{"compound": "gas-phase reaction MoOCl4 + SiH3OSiOSiH3 → MoO(SiCl(OSiH3)2)Cl3", "system": "second reactant: a molecular model of a twofold Si, which is a silylene; surface modeled: silica", "method": "ωB97M-V//ωB97X-D3(BJ)", "remark": "not checked against measurements", "H(TS) − H(separated reactants) at 298 K on the singlet (S = 0) surface [kJ mol⁻¹]": -50.9}
{"compound": "the gas-phase protolysis In(CH3)(NH2)2 + NH3 → In(NH2)3 + CH4", "method": "PBE0-D3(BJ)//ωB97X-D3(BJ)", "remark": "the same calculation in ωB97M-V missed its lab check on activation energies", "H(TS) − H(separated reactants) at 298 K on the singlet (S = 0) surface [kJ mol⁻¹]": 92.7}
{"compound": "the gas-phase protolysis RuOF4 + HN(CH3)2 → RuO(N(CH3)2)F3 + HF", "method": "ωB97M-V//ωB97X-D3(BJ)", "remark": "this method missed its lab check on activation energies", "H(TS) − H(separated reactants) at 298 K on the singlet (S = 0) surface [kJ mol⁻¹]": -61.7}
{"compound": "gas-phase reaction Zn(C2H5)2 + H2O2 → Zn(C2H5)(OOH) + C2H6", "method": "ωB97M-V//ωB97X-D3(BJ)", "remark": "this method missed its lab check on activation energies", "H(TS) − H(separated reactants) at 298 K on the singlet (S = 0) surface [kJ mol⁻¹]": 52.6}
{"compound": "gas-phase oxidative addition Rh(EtCp) + CH3OH → RhH(CH3O)(EtCp)", "method": "r2SCAN-D4//ωB97X-D3(BJ)", "remark": "the same calculation in ωB97M-V missed its lab check on activation energies", "ΔH‡(298 K) relative to separated reactants on the triplet surface [kJ mol⁻¹]": -20.8}
{"compound": "gas-phase reaction Si(CH3)3(OCH3) + SiCl(OSiH3)3 → SiCl(CH3)3 + Si(OCH3)(OSiH3)3", "system": "second reactant: a molecular model of a chloride; surface modeled: silica", "method": "PW6B95-D3(BJ)//ωB97X-D3(BJ)", "remark": "not checked against measurements; part of the path wasn't followed, so the barrier may be higher; a lower saddle may exist", "H(TS) − H(separated reactants) at 298 K on the singlet (S = 0) surface [kJ mol⁻¹]": 93.1}
{"compound": "vapor-phase conversion of VCl4 to V(N(CH3)2)Cl3 by protonolysis with HN(CH3)2 (byproduct HCl)", "method": "ωB97M-V//ωB97X-D3(BJ)", "remark": "this method missed its lab check on activation energies", "H(TS) − H(separated reactants) at 298 K on the doublet (S = 1/2) surface [kJ mol⁻¹]": 22.7}
{"compound": "the gas-phase oxidative addition Ni(PF3)3 + CH3CH2I → Ni(C2H5)I(PF3)3", "method": "PW6B95-D3(BJ)//ωB97X-D3(BJ)", "remark": "the same calculation in ωB97M-V missed its lab check on activation energies; backside and radical paths weren't searched", "H(TS) − H(separated reactants) at 298 K on the singlet (S = 0) surface [kJ mol⁻¹]": 50.6}
{"compound": "gas-phase reaction Zr(OH)3Cl + H2O → Zr(OH)4 + HCl", "method": "CCSD(T)//ωB97X-D3(BJ)", "remark": "the same calculation in ωB97M-V missed its lab check on activation energies; the saddle lies below the separated products; its basis overbinds saddles with such heavy atoms, so the barrier is probably too low", "H(TS) − H(separated reactants) at 298 K on the singlet (S = 0) surface [kJ mol⁻¹]": 23.0}
{"compound": "gas-phase reaction Ga(CH3O)(CH3)2 + CH3OH → Ga(CH3O)2(CH3) + CH4", "method": "CCSD(T)//ωB97X-D3(BJ)", "remark": "the same calculation in ωB97M-V missed its lab check on activation energies; its basis overbinds saddles with such heavy atoms, so the barrier is probably too low", "H(TS) − H(separated reactants) at 298 K on the singlet (S = 0) surface [kJ mol⁻¹]": 49.5}
{"compound": "gas-phase reaction SiF4 + H2O2 → SiF3OOH + HF", "method": "PW6B95-D3(BJ)//ωB97X-D3(BJ)", "remark": "the same calculation in ωB97M-V missed its lab check on activation energies", "H(TS) − H(separated reactants) at 298 K on the singlet (S = 0) surface [kJ mol⁻¹]": 112.9}
{"compound": "the gas-phase silylation SiH2I2 + Si2Cl6 → SiHI2SiCl3 + SiHCl3", "method": "ωB97M-V//ωB97X-D3(BJ)", "remark": "not checked against measurements", "H(TS) − H(separated reactants) at 298 K on the singlet (S = 0) surface [kJ mol⁻¹]": 267.2}
{"compound": "the gas-phase protolysis PtF6 + H2O2 → Pt(OOH)F5 + HF", "method": "ωB97M-V//ωB97X-D3(BJ)", "remark": "this method missed its lab check on activation energies; strong spin-orbit coupling is left out", "ΔH‡(298 K) relative to separated reactants on the triplet surface [kJ mol⁻¹]": -123.3}